Calculated properties

With LAK on r2SCAN geometries, we obtain for an In atom (bonded to 4 O and 1 H; to 4 O without the defect; 1.98 Å from the defect) at interstitial H (charge -1; as H on metal; nearest metals Zn at 1.6 Å, In at 2.0 Å, Zn at 3.2 Å, Zn at 3.3 Å and In at 3.7 Å) in underdense amorphous InGaZnO$_4$ of density 5.53 g/cm³ (remark: such values missed their lab check, which had only other elements; a learned potential made the glass; usually not the lowest form at this charge) a ¹¹⁵In quadrupolar coupling constant C_Q of 199 MHz.
Calculations on GeH$_4$ adsorbed at the fluorinated (-111) face of monoclinic HfO$_2$, 18.3 F per square nanometre (coverage 0.76 per nm², intact) with ωB97M-V//r2SCAN+rVV10 (remark: not checked against measurements; the surface is metastable, as it has a lower form) yield a ΔE$_{ads}$ (negative means binding) of -0.34 eV.
Calculations on a surface Al atom (bonded to 5 O; 1.2 Å below the adsorbate-free surface's top heavy atom) beside reacted SiI4 (split into I3Si (on Al and O) and I (on Al)) on pristine (0001) facet of α-phase Al$_2$O$_3$ (coverage 0.73 per nm²) with PBEsol ΔSCF on r2SCAN+rVV10 geometries (remark: its lab check passed, but had no case like this; its calibration, in a metal, may not carry over; other products may be lower) yield an Al 2p3/2 core-electron binding energy (CEBE) from the adsorbate-free substrate's vacuum level on a scale anchored to one measured line of 78.32 eV.
Calculations on the reaction HBpin → B(pin)* + H* (HBpin = pinacolborane) on clean ruthenium (0001) surface (1.01 nm² cell) with r2SCAN+rVV10 yield a d$_{TS}$(B–H) of the bond cleaved in the reaction of 1.99 Å, a TS imaginary frequency (lower bound) of 348 cm-1 and a ΔE$_{ZPE}$ of the transition state with respect to the isolated reactants of -0.16 eV.
Calculations on a Zn atom (neighbours O at 1.97, 2.11, 2.21 and 2.41 Å; H at 1.62 Å; nearest metal Zn at 2.70 Å; 1.62 Å from the defect) at interstitial H (charge -1; as H on metal; nearest metals Zn at 1.6 Å, In at 2.1 Å, Zn at 2.6 Å, Zn at 3.2 Å and Zn at 3.2 Å) in indium zinc oxide (amorphous, 1 In per 5 Zn) with r²SCAN (remark: such values missed their lab check; a learned potential made the glass; usually not the lowest form at this charge) yield a ⁶⁷Zn quadrupole coupling C_Q (eQV_zz/h) of -29.8 MHz and an asymmetry η$_Q$ of the quadrupole coupling tensor of 0.12.
With LC-ωPBE-D3(BJ)/SMD//B3LYP-D4, we obtain for the OH⁻-induced cleavage in water of the Si-Cl bond of Si(OSiH$_3$)$_3$-Cl (a model cluster for SiO$_2$ containing Cl residues) (3 further explicit waters, etchant at 1 mol/L, direct path with no adduct) (remark: this method missed its lab check) a largest free energy barrier at 25 °C measured from the reactants or any preceding minimum of 52.7 kJ mol⁻¹ and a log₁₀(k$_{TST}$/s⁻¹) per bond (25 °C, [etchant] = 1 M) of 3.6.
Calculations on the reaction Ru(C6H6)(chd)* → Ru(C6H6)* + chd* on Al-terminated RuAl(100) (chd: 1,3-cyclohexadiene) with RPBE//rev-vdW-DF2 (remark: a lower path, on which other bonds change too, may exist; a much lower path may exist; no saddle, and the path may rise further) yield an apparent activation energy along the proposed path, relative to the reactant in the gas phase of 3.99 eV.
With r²SCAN, we obtain for a regular O atom near the interface of amorphous HfO2 on amorphous InGaZn4O7 (0.8 Å into the amorphous HfO2 from interface 2, total charge +1, reaction: O-H → H on another O, sought towards the channel's middle) (remark: one path at one site in one model; only H's modes are counted; not checked against measurements) a forward-barrier shift from zero-point motion with hydrogen of -0.132 eV, a forward-barrier shift from zero-point motion with deuterium of -0.093 eV, a zero-point energy correction to the reverse barrier for hydrogen of -0.144 eV, a zero-point shift of the backward barrier, ²H of -0.102 eV, a ZPE correction to the reaction energy (H) of 0.012 eV and a reaction ZPE change, products minus reactants, with D of 0.009 eV.